Q: What does HSE12s give for a (1 0 0)-oriented surface of MnNiCu2 [I4/mmm] (slab thickness = 7.0 Å)?
A: The net magnetic moment is 1.29 μB per atom.

Q: What does DFT (PBEsol) give for a (1 1 0)-oriented surface of Ti2FeCoSb2 [I-42d] (slab thickness = 6.2 Å)?
A: The net magnetic moment is 0.18 μB per atom.